We ran PBE+D3(BJ) on Nb2W3S5Se5 in Cm and found that its formation energy is -0.86 eV/atom.